Relaxed structures from a DFT study of the reaction Zn-O-H* + TiCl4 → Zn-O-TiCl3* + HCl (next cycle's ligand exchange; following O-H* + ZnMe2 → O-ZnMe* + CH4 and then O-ZnMe* + H2O → O-Zn(OH)* + CH4; the grafted Zn is bonded to one O and one OH of the surface) on α-cristobalite SiO2(101) with 4.9 single silanols per nm²

They can include metastable forms, forms that only their symmetry keeps from distorting, and reference structures, such as a clean host or a free molecule. Many lattices were held, and may come from another functional. Learned potentials proposed many of the starting structures, and made any amorphous part.

A slab (3 Cl, 15 H, 65 O, 32 Si, 1 Ti and 1 Zn atoms), relaxed in r2SCAN+rVV10 with the first 40 atoms held:
117
Lattice="12.8567 0 0 -2.0524 12.6918 0 0 0 25" pbc="T T F"
H 7.08 2.814 6
H 3.353 5.987 6
H -0.375 9.16 6
H 8.755 12.333 6
H 1.73 0.184 6.474
H 10.859 3.357 6.474
H 7.132 6.53 6.474
H 3.405 9.703 6.474
O 5.86 1.102 7.332
O 2.133 4.275 7.332
O 11.262 7.448 7.332
O 7.535 10.621 7.332
Si 6.589 2.542 7.355
Si 2.862 5.715 7.355
Si -0.866 8.888 7.355
Si 8.264 12.061 7.355
Si 2.254 0.294 7.843
O 9.266 0.518 7.774
Si 11.383 3.467 7.843
O 5.539 3.691 7.774
Si 7.656 6.64 7.843
O 1.812 6.864 7.774
Si 3.929 9.813 7.843
O 10.942 10.037 7.774
O 0 2.816 7.898
O 9.129 5.989 7.898
O 5.402 9.162 7.898
O 1.675 12.335 7.898
Si 5.232 0.017 8.345
O 2.383 1.84 8.29
Si 1.505 3.19 8.345
O 11.512 5.013 8.29
Si 10.634 6.363 8.345
O 7.785 8.186 8.29
Si 6.907 9.536 8.345
O 4.058 11.358 8.29
O 7.806 2.577 8.414
O 4.078 5.75 8.414
O 0.351 8.923 8.414
O 9.48 12.096 8.414
Si 9.107 1.72 8.85
O 10.407 2.677 8.865
Si 5.378 4.895 8.852
O 6.683 5.846 8.867
Si 1.651 8.068 8.861
O 2.958 9.019 8.864
Si 10.779 11.237 8.856
O -0.776 12.196 8.864
O 5.288 0.64 9.833
O 1.519 3.812 9.832
O 10.638 6.982 9.836
O 6.919 10.186 9.82
O 8.914 1.143 10.345
O 5.168 4.332 10.352
O 1.454 7.531 10.371
O 10.577 10.664 10.352
Si 4.535 0.39 11.228
O 5.487 8.492 11.226
O 1.692 11.682 11.211
O -0.049 2.233 11.265
Si 0.807 3.609 11.261
O 9.158 5.383 11.324
Si 9.97 6.785 11.288
Si 6.239 9.926 11.253
O 3.55 1.638 11.513
O -0.144 4.872 11.565
O 8.971 8.015 11.595
O 5.184 11.118 11.572
Si 9.357 1.358 11.887
Si 5.635 4.526 11.892
Si 1.917 7.764 11.913
Si 11.052 10.89 11.889
O 7.097 3.886 12.12
O 3.389 7.138 12.138
O -0.348 10.264 12.138
O 10.816 0.735 12.172
O -1.695 12.469 12.228
O 9.473 2.924 12.268
O 5.743 6.084 12.302
O 2.022 9.318 12.319
O 5.654 0.387 12.435
Si 12.367 1.135 12.384
O 1.96 3.558 12.402
Si 8.634 4.297 12.403
O 11.129 6.8 12.417
Si 4.938 7.485 12.385
O 7.39 9.985 12.386
Si 1.185 10.709 12.445
Si 3.311 2.732 12.685
Si 8.718 9.132 12.747
Si 4.988 12.231 12.726
O 8.263 0.579 12.789
O 4.575 3.714 12.811
Si -0.385 5.955 12.752
O 9.978 10.138 12.842
O 0.876 6.953 12.853
O 5.16 8.217 13.825
O 1.396 11.453 13.833
O -0.108 1.714 13.862
O 8.883 4.986 13.863
O 3.124 1.885 14.09
H -0.391 2.607 14.099
O -0.609 5.139 14.144
H 6.055 8.175 14.193
O 8.355 8.404 14.157
H 4.747 10.569 14.223
O 4.7 11.534 14.166
H 2.195 1.67 14.279
Zn 4.501 0.115 14.438
H 8.783 7.564 14.358
H 11.351 5.192 14.495
H 8.596 4.451 14.62
O 5.562 1.189 15.479
Cl 8.627 2.258 15.671
Cl 5.806 4.399 15.792
Ti 6.477 2.347 16.315
Cl 6.305 1.996 18.48

A slab (3 Cl, 15 H, 65 O, 32 Si, 1 Ti and 1 Zn atoms), relaxed in r2SCAN+rVV10 with the first 40 atoms held:
117
Lattice="12.8567 0 0 -2.0524 12.6918 0 0 0 25" pbc="T T F"
H 7.08 2.814 6
H 3.353 5.987 6
H -0.375 9.16 6
H 8.755 12.333 6
H 1.73 0.184 6.474
H 10.859 3.357 6.474
H 7.132 6.53 6.474
H 3.405 9.703 6.474
O 5.86 1.102 7.332
O 2.133 4.275 7.332
O 11.262 7.448 7.332
O 7.535 10.621 7.332
Si 6.589 2.542 7.355
Si 2.862 5.715 7.355
Si -0.866 8.888 7.355
Si 8.264 12.061 7.355
Si 2.254 0.294 7.843
O 9.266 0.518 7.774
Si 11.383 3.467 7.843
O 5.539 3.691 7.774
Si 7.656 6.64 7.843
O 1.812 6.864 7.774
Si 3.929 9.813 7.843
O 10.942 10.037 7.774
O 0 2.816 7.898
O 9.129 5.989 7.898
O 5.402 9.162 7.898
O 1.675 12.335 7.898
Si 5.232 0.017 8.345
O 2.383 1.84 8.29
Si 1.505 3.19 8.345
O 11.512 5.013 8.29
Si 10.634 6.363 8.345
O 7.785 8.186 8.29
Si 6.907 9.536 8.345
O 4.058 11.358 8.29
O 7.806 2.577 8.414
O 4.078 5.75 8.414
O 0.351 8.923 8.414
O 9.48 12.096 8.414
Si 9.102 1.72 8.848
Si 5.377 4.897 8.842
O 10.41 2.669 8.868
O 6.684 5.845 8.867
Si 1.652 8.067 8.858
O 2.956 9.021 8.862
Si 10.777 11.236 8.859
O -0.775 12.192 8.865
O 5.294 0.632 9.843
O 10.672 6.969 9.84
O 6.941 10.188 9.818
O 1.529 3.778 9.852
O 8.856 1.156 10.34
O 5.147 4.327 10.331
O 1.474 7.5 10.357
O 10.555 10.679 10.357
Si 4.575 0.335 11.248
O 5.523 8.458 11.188
O 1.736 11.629 11.188
O 0.051 2.134 11.293
Si 0.873 3.532 11.306
O 9.257 5.291 11.287
Si 10.045 6.709 11.303
Si 6.282 9.884 11.252
O 3.583 1.558 11.603
O 9.008 7.906 11.626
O 5.223 11.062 11.599
O -0.112 4.756 11.654
Si 5.687 4.52 11.841
Si 9.356 1.312 11.868
Si 1.958 7.72 11.893
Si 11.058 10.835 11.893
O 10.815 0.644 12.022
O 7.141 3.842 11.988
O 3.437 7.096 12.107
O -0.329 10.209 12.056
O 9.491 2.856 12.326
O 5.82 6.069 12.268
O 2.065 9.276 12.291
O -1.715 12.394 12.333
Si 12.337 1.068 12.368
O 2.04 3.489 12.436
Si 8.661 4.246 12.368
O 11.203 6.719 12.427
Si 4.984 7.453 12.352
O 7.438 9.906 12.379
Si 1.198 10.645 12.398
O 5.687 0.318 12.464
Si 3.414 2.707 12.722
O 8.301 0.519 12.809
O 4.645 3.739 12.8
Si -0.31 5.888 12.808
O 0.926 6.925 12.839
Si 8.754 9.037 12.758
O 10.019 10.038 12.848
Si 5.024 12.171 12.752
O 12.456 1.829 13.808
O 8.782 4.989 13.809
O 5.207 8.183 13.795
O 1.355 11.372 13.798
H 6.11 8.15 14.147
O 3.392 1.897 14.162
O 8.379 8.327 14.173
O 4.742 11.482 14.197
H -0.572 4.244 14.285
O -0.437 5.198 14.262
H 4.79 10.517 14.255
H 8.787 7.471 14.356
Zn 2.406 12.678 14.475
H 12.32 1.313 14.607
H 8.593 4.449 14.589
H 3.628 2.451 14.931
Cl 8.141 2.414 15.726
O 5.371 0.781 15.867
Cl 4.82 3.815 16.376
Ti 6.149 2.039 16.682
Cl 6.358 1.545 18.815

A slab (3 Cl, 15 H, 65 O, 32 Si, 1 Ti and 1 Zn atoms), relaxed in r2SCAN+rVV10 with the first 40 atoms held:
117
Lattice="12.8567 0 0 -2.0524 12.6918 0 0 0 25" pbc="T T F"
H 7.08 2.814 6
H 3.353 5.987 6
H -0.375 9.16 6
H 8.755 12.333 6
H 1.73 0.184 6.474
H 10.859 3.357 6.474
H 7.132 6.53 6.474
H 3.405 9.703 6.474
O 5.86 1.102 7.332
O 2.133 4.275 7.332
O 11.262 7.448 7.332
O 7.535 10.621 7.332
Si 6.589 2.542 7.355
Si 2.862 5.715 7.355
Si -0.866 8.888 7.355
Si 8.264 12.061 7.355
Si 2.254 0.294 7.843
O 9.266 0.518 7.774
Si 11.383 3.467 7.843
O 5.539 3.691 7.774
Si 7.656 6.64 7.843
O 1.812 6.864 7.774
Si 3.929 9.813 7.843
O 10.942 10.037 7.774
O 0 2.816 7.898
O 9.129 5.989 7.898
O 5.402 9.162 7.898
O 1.675 12.335 7.898
Si 5.232 0.017 8.345
O 2.383 1.84 8.29
Si 1.505 3.19 8.345
O 11.512 5.013 8.29
Si 10.634 6.363 8.345
O 7.785 8.186 8.29
Si 6.907 9.536 8.345
O 4.058 11.358 8.29
O 7.806 2.577 8.414
O 4.078 5.75 8.414
O 0.351 8.923 8.414
O 9.48 12.096 8.414
Si 9.102 1.72 8.849
Si 5.377 4.897 8.841
O 10.41 2.668 8.869
O 6.684 5.845 8.868
Si 1.652 8.067 8.858
O 2.957 9.021 8.864
Si 10.778 11.237 8.859
O -0.774 12.193 8.866
O 5.294 0.634 9.841
O 10.672 6.972 9.839
O 6.943 10.188 9.818
O 1.532 3.778 9.852
O 8.855 1.157 10.341
O 5.145 4.327 10.33
O 1.472 7.501 10.357
O 10.562 10.678 10.359
Si 4.575 0.338 11.247
O 5.525 8.456 11.187
O 1.74 11.629 11.19
O 0.052 2.136 11.29
Si 0.876 3.532 11.306
O 9.259 5.292 11.285
Si 10.046 6.71 11.301
Si 6.284 9.883 11.251
O 3.581 1.559 11.601
O 9.008 7.907 11.628
O 5.223 11.06 11.598
O -0.109 4.756 11.653
Si 5.686 4.52 11.839
Si 9.358 1.316 11.869
Si 1.957 7.721 11.892
Si 11.061 10.837 11.896
O 10.817 0.65 12.023
O 7.14 3.844 11.986
O 3.436 7.095 12.103
O -0.324 10.217 12.071
O 9.489 2.859 12.33
O 5.818 6.069 12.27
O 2.066 9.276 12.292
O -1.715 12.397 12.334
Si 12.339 1.071 12.368
O 2.041 3.486 12.44
Si 8.66 4.25 12.368
O 11.205 6.721 12.423
Si 4.982 7.452 12.351
O 7.438 9.906 12.379
Si 1.205 10.649 12.405
O 5.695 0.326 12.457
Si 3.415 2.703 12.726
Si 5.027 12.174 12.744
O 8.308 0.515 12.81
O 4.645 3.738 12.798
Si -0.31 5.888 12.807
O 0.927 6.925 12.841
Si 8.755 9.038 12.758
O 10.02 10.039 12.847
O 12.462 1.832 13.807
O 8.779 4.999 13.805
O 5.202 8.187 13.792
O 1.381 11.376 13.803
H 6.104 8.154 14.147
O 3.405 1.891 14.163
O 8.377 8.332 14.175
H 4.769 10.522 14.247
O 4.728 11.488 14.19
H -0.579 4.243 14.284
O -0.446 5.198 14.26
H 8.785 7.477 14.362
Zn 2.464 12.661 14.476
H 12.39 1.303 14.605
H 8.589 4.46 14.586
H 3.646 2.442 14.932
Cl 8.153 2.438 15.715
O 5.394 0.793 15.873
Cl 4.824 3.829 16.365
Ti 6.163 2.063 16.677
Cl 6.376 1.588 18.812

A slab (3 Cl, 15 H, 65 O, 32 Si, 1 Ti and 1 Zn atoms), relaxed in r2SCAN+rVV10 with the first 40 atoms held:
117
Lattice="12.8567 0 0 -2.0524 12.6918 0 0 0 25" pbc="T T F"
H 7.08 2.814 6
H 3.353 5.987 6
H -0.375 9.16 6
H 8.755 12.333 6
H 1.73 0.184 6.474
H 10.859 3.357 6.474
H 7.132 6.53 6.474
H 3.405 9.703 6.474
O 5.86 1.102 7.332
O 2.133 4.275 7.332
O 11.262 7.448 7.332
O 7.535 10.621 7.332
Si 6.589 2.542 7.355
Si 2.862 5.715 7.355
Si -0.866 8.888 7.355
Si 8.264 12.061 7.355
Si 2.254 0.294 7.843
O 9.266 0.518 7.774
Si 11.383 3.467 7.843
O 5.539 3.691 7.774
Si 7.656 6.64 7.843
O 1.812 6.864 7.774
Si 3.929 9.813 7.843
O 10.942 10.037 7.774
O 0 2.816 7.898
O 9.129 5.989 7.898
O 5.402 9.162 7.898
O 1.675 12.335 7.898
Si 5.232 0.017 8.345
O 2.383 1.84 8.29
Si 1.505 3.19 8.345
O 11.512 5.013 8.29
Si 10.634 6.363 8.345
O 7.785 8.186 8.29
Si 6.907 9.536 8.345
O 4.058 11.358 8.29
O 7.806 2.577 8.414
O 4.078 5.75 8.414
O 0.351 8.923 8.414
O 9.48 12.096 8.414
Si 9.106 1.72 8.848
O 10.409 2.674 8.868
Si 5.376 4.895 8.85
O 6.684 5.844 8.868
Si 1.653 8.069 8.857
O 2.957 9.022 8.862
Si 10.778 11.235 8.853
O -0.777 12.195 8.865
O 5.31 0.634 9.836
O 1.49 3.797 9.847
O 10.653 6.987 9.833
O 6.937 10.193 9.815
O 8.899 1.138 10.339
O 5.153 4.333 10.348
O 10.567 10.642 10.339
O 1.478 7.52 10.364
Si 4.559 0.387 11.232
O 5.531 8.473 11.206
Si 6.269 9.912 11.248
O 1.69 11.696 11.197
O 0.016 2.205 11.345
Si 0.84 3.601 11.313
O 9.231 5.343 11.311
Si 10.014 6.763 11.294
O 3.604 1.654 11.521
O 8.985 7.969 11.612
O 5.203 11.091 11.575
O -0.122 4.844 11.665
Si 9.363 1.327 11.876
Si 5.673 4.52 11.87
Si 1.962 7.772 11.895
Si 11.068 10.848 11.868
O 7.138 3.869 12.033
O 10.818 0.673 12.121
O 3.432 7.139 12.127
O -0.326 10.221 12.083
O -1.687 12.424 12.219
O 9.497 2.884 12.282
O 5.789 6.073 12.293
O 2.078 9.334 12.272
Si 12.359 1.082 12.389
O 2.032 3.564 12.415
Si 8.666 4.268 12.377
O 11.175 6.799 12.414
Si 4.983 7.474 12.371
O 7.421 9.965 12.379
Si 1.195 10.693 12.409
O 5.667 0.352 12.453
Si 3.379 2.738 12.7
Si 8.741 9.1 12.749
Si 5.004 12.2 12.729
O 8.28 0.547 12.792
O 4.649 3.715 12.837
Si -0.331 5.987 12.81
O 10.011 10.094 12.839
O 0.924 6.995 12.851
O 8.858 4.958 13.84
O 5.22 8.204 13.811
O 1.359 11.418 13.812
O -0.242 1.715 13.871
O 3.22 1.881 14.103
H 6.128 8.176 14.151
O 8.359 8.403 14.169
O 4.723 11.504 14.17
O -0.467 5.355 14.289
H 4.818 10.544 14.251
H 2.302 1.758 14.385
H 8.845 7.613 14.43
Zn 4.5 0.015 14.475
H 11.583 4.872 14.488
H 12.157 1.318 14.618
H 8.59 4.409 14.593
O 5.484 0.94 15.701
Cl 8.402 2.37 15.69
Ti 6.727 1.326 16.79
Cl 5.457 12.161 17.684
Cl 5.923 2.665 18.343
